Simulation summary

We ran DFT (PBE) on IrCoGeSi (P21) (+1.5% uniaxial strain along [100]) and found that its strain energy is 0.998 meV atom⁻¹ and its uniaxial normal stress (compression negative) is 1.533 GPa. When Ge<sub>5</sub>Sn (P-62m) is calculated with MACE-MPA-0 (machine-learned potential), the cell volume per atom is 25 Å³/atom. We ran HSE06 hybrid DFT on ordered InP<sub>0.5</sub>As<sub>0.5</sub> (P-4m2) (shear strain of +6.75% between the [001] and [100] directions) (remark: doubtful: the step to a band edge, which was taken from another method's bands, may not hold here) and found that its computed VBM–CBM gap is 0.3 eV. When CaAl2ZrO6 (R32) is calculated with HSE06@PBE, the computed E<sub>g</sub>^dir is 5.692 eV. When GaInN<sub>3</sub>Y (Imm2) is calculated with HSE06@PBE, the computed VBM–CBM gap is 1.3 eV. We ran PET-OMAD-S+D3(BJ) (machine-learned potential) on ClPZr (P3m1) ((0001) in-plane biaxial strain of +1.2%) and found that its cell volume per atom is 22 Å³/atom. We ran HSE06@PBE on BiCsF<sub>4</sub> (R-3m) and found that its computed VBM–CBM gap is 6.1 eV. When AlNiRuTi (P4mm) is calculated with DFT (PBEsol), the E<sub>f</sub> is -0.7 eV/atom.